DFT results

At the r2SCAN with HSE06 band edges level, a Ti$_{2}$Ga$_{3}$/3C-SiC(110) stack (remark: this method failed its lab check) shows an n-SBH of 0.30 eV and a p-SBH of 1.92 eV.

At the r2SCAN with HSE06 band edges level, a CaSn$_{3}$/SiGe(110) stack (remark: this method failed its lab check) shows an n-SBH of 0.83 eV and a p-SBH of 0.20 eV.